First-principles data

prereaction complex for the ligand exchange HfH2F2(g) + AlH3(g) → HfH3F(g) + AlH2F(g), spin multiplicity 1 | ωB97X-D3(BJ) | Mayer bond order of the extra hydrogen–aluminum bond connecting the two reactant fragments 0.66 | net Hirshfeld charge on the first reactant moiety -0.10 e